Simulation summary

Task: estimate the HSE06//r2SCAN+rVV10 result for initially bare tetragonal SrTiO3(001), SrO-ended, after replacing 0.8 O per nm² by S (1.21 nm² cell).
Answer: ΔV_vac relative to the unmodified surface, referenced to the bulk-like potential in the slab interior 0.73 eV

Q: What does DFT-r2SCAN give for hydrogen in an interstitial position adjacent to a sulfur vacancy (H(i)–V(S)) in 2H-MoS2 (P6_3/mmc, No. 194) (2H polytype, at the measured lattice, charge -1, C3v symmetry, local vibrational mode: the highest of 2)?
A: The ν_harm is 1119 cm^-1 and the harmonic vibrational frequency of the deuterated defect (H → D) is 794 cm^-1.